## CoPt8 (I4/mmm), +1.5% biaxial strain in the (001) plane, other dimensions held
PBEsol results
near-Fermi-level density of states (DOS, window half-width ≈ 0.2 eV): 1.415 states/eV per atom
spin polarization P close to the Fermi level: -33.97 %
maximum spin magnetic moment on a single atom: 2.160 μB
ΔE vs. the undeformed cell: 11.82 meV atom⁻¹
average of the two in-plane principal stresses (tension taken as positive): 8.156 GPa

## Al2Zn2MgCa (P-3m1)
PBEsol results
near-Fermi-level density of states (DOS, window half-width ≈ 0.2 eV): 0.387 states/eV per atom
VRH shear modulus G: 26.46 GPa
VRH-averaged elastic modulus E: 68.39 GPa
stiffness matrix element C11: 123.8 GPa
stiffness matrix element C12: 48.59 GPa
stiffness matrix element C13: 24.02 GPa

## ordered Ta0.125Nb0.875 (P4/mmm)
rMGGAC results
near-Fermi-level density of states (DOS, window half-width ≈ 0.2 eV): 1.440 states/eV per atom

## AlWS4 (Cmmm)
LDA results
near-Fermi-level density of states (DOS, window half-width ≈ 0.2 eV): 0.584 states/eV per atom

## CoNiB2 (Amm2)
PBEsol results
near-Fermi-level density of states (DOS, window half-width ≈ 0.2 eV): 0.512 states/eV per atom
mean Fermi velocity ⟨v_F⟩: 3.295 10⁵ m/s
VRH shear modulus G: 139.2 GPa
VRH-averaged elastic modulus E: 362.3 GPa
directionally averaged bare plasma frequency: 4.888 eV
orientationally averaged ρλ figure of merit: 7.897 10⁻¹⁶ Ω m²

## SnCSi (Imm2), -1.2% biaxial strain in the (001) plane
r2SCAN+SOC results
near-Fermi-level density of states (DOS, window half-width ≈ 0.2 eV): 0.191 states/eV per atom
ΔE vs. the undeformed cell: 2.786 meV atom⁻¹
average of the two in-plane principal stresses (tension taken as positive): -2.242 GPa

## Cr3V2 (I4/mmm)
HSE06 results
near-Fermi-level density of states (DOS, window half-width ≈ 0.2 eV): 0.524 states/eV per atom
stiffness matrix element C11: 492.7 GPa
stiffness matrix element C12: 138.3 GPa
stiffness matrix element C13: 152.5 GPa
stiffness matrix element C33: 455.9 GPa
stiffness matrix element C44: -115.5 GPa

## NiTe (R-3m), +2% strain applied along the [1-100] axis
r2SCAN-L results
near-Fermi-level density of states (DOS, window half-width ≈ 0.2 eV): 0.705 states/eV per atom
mean Fermi velocity ⟨v_F⟩: 4.829 10⁵ m/s

## C15 ZrCo2 (Fd-3m), +1.6% uniaxial strain along [001], other dimensions held
MS2 results
near-Fermi-level density of states (DOS, window half-width ≈ 0.2 eV): 1.273 states/eV per atom
ΔE vs. the undeformed cell: 3.180 meV atom⁻¹
uniaxial normal stress (compression negative): 4.822 GPa

## ordered TiS0.5Se1.5 (Pm), -1.5% strain applied along the [100] axis
HSE06+D3(BJ) results
near-Fermi-level density of states (DOS, window half-width ≈ 0.2 eV): 0.104 states/eV per atom
ΔE vs. the undeformed cell: 0.901 meV atom⁻¹
uniaxial normal stress (compression negative): -0.964 GPa

## CuNiTe (P4/nmm)
LDA results
near-Fermi-level density of states (DOS, window half-width ≈ 0.2 eV): 0.454 states/eV per atom

## ordered TaCuSiAs0.5P0.5 (P4mm)
PBEsol results
near-Fermi-level density of states (DOS, window half-width ≈ 0.2 eV): 0.370 states/eV per atom
VRH shear modulus G: 61.19 GPa
VRH-averaged elastic modulus E: 163.8 GPa
stiffness matrix element C11: 295.4 GPa
stiffness matrix element C12: 138.7 GPa
stiffness matrix element C13: 116.7 GPa